First-principles data

[optB88-vdW] AgAu3Sn (C2/c): computed band gap = 0.00 eV
[PBEsol] BaCuCrS3 (P21/m): computed band gap = 0.00 eV
[HSE06] Mg2Zn3Se5(100) slab (I-4m2), 4.1 Å thick layer: computed band gap = 3.57 eV
[HSE06] BaCa3Sn2Sb4 (C2): computed band gap = 0.00 eV
[PBEsol] TaCoAl2(110) slab (P4/mmm), 6.0 Å thick layer: computed band gap = 0.00 eV
[HSE06] Sc4Ir2Si(0001) slab (R-3m), 14.6 Å thick layer: computed band gap = 0.00 eV
[PBEsol] CoTeO3 (Pnma), (001) surface, 10.5 Å film (remark: not the ground state; doubtful: the gap is so narrow that the bands may be crossed or inverted): computed band gap = 0.03 eV
[LDA] HfNbSe2Te2 (Cm): computed band gap = 0.00 eV
[HISS] NaMg2AlS4(100) slab (I-42m), 15.0 Å thick layer: computed band gap = 3.58 eV
[HSE06] Mo2AsP2 (Cm): computed band gap = 0.00 eV
[r2SCAN+D3(BJ)-ATM] Hf2Ta2NbC5 (I4/mmm), (110) surface, 9.0 Å film: computed band gap = 0.00 eV
[r2SCAN+SOC] NbTi2C3(10-10) slab (P-3m1), 5.3 Å thick layer: computed band gap = 0.00 eV
[HSE06] BaAl2Sn2 (P4/nmm): computed band gap = 0.00 eV
[r²SCAN] MgB2C2(001) slab (Pnnm), 5.5 Å thick layer: computed band gap = 1.50 eV
[r2SCAN+D3(BJ)] CaBiO2I(100) slab (I4mm), 4.0 Å thick layer: computed band gap = 2.90 eV
[HSE06] BiSbTe3 (R3m), 2D form, 2 monolayers: computed band gap = 0.83 eV
[MVS] SrMg2PtGa(100) slab (I4mm), 6.6 Å thick layer: computed band gap = 0.00 eV
[HISS] CdSn3Se4 (R-3m), (10-10) surface, 4.8 Å film (remark: doubtful: the cells may differ in a second way, such as a distortion that only some of them made, so their differences needn't come from the stated change): computed band gap = 0.79 eV
[HSE06] Ag3Cu2(110) slab (P4mm), 4.0 Å thick layer: computed band gap = 0.00 eV
[HSE06] MgPt3Ga3 (R-3): computed band gap = 0.00 eV
[HSE06] MnIr4(110) slab (I4/m), 4.2 Å thick layer (remark: not the ground state): computed band gap = 0.00 eV
[HSE06] LaRh4In6 (I-42m), (100) surface, 10.3 Å film: computed band gap = 0.00 eV
[HSE06] BeZnSe2, (010)-oriented film, approx. thickness: 8 Å, orientation: {110} (parent cubic basis): computed band gap = 3.52 eV
[r²SCAN] YSc2Pd3(110) slab (P4/mmm), 7.1 Å thick layer: computed band gap = 0.00 eV
[r2SCAN+D3(BJ)] ScSe5 (Cmcm): computed band gap = 0.00 eV
[LDA] Ca3Zn(100) slab (Pnma), 11.8 Å thick layer: computed band gap = 0.00 eV
[PBEsol+DMFT] Hf2CrN3(001) slab (I4/mmm), 13.1 Å thick layer: computed band gap = 0.00 eV
[HSEsol] Fr2Se (Fm-3m), (110) surface, 6.0 Å film: computed band gap = 1.96 eV
[BEEF-vdW] KNaPdSe2 (Cmc21): computed band gap = 0.96 eV
[EV93] Sc2ZrPd3 (P4/mmm): computed band gap = 0.00 eV
[HSEsol+SOC] Sc5GeS4, (110) film, about 12 Å thick ({210} on the underlying cubic axes), with Y for the outermost Sc: computed band gap = 0.00 eV
[PBEsol] HfTiCu (P4/nmm): computed band gap = 0.00 eV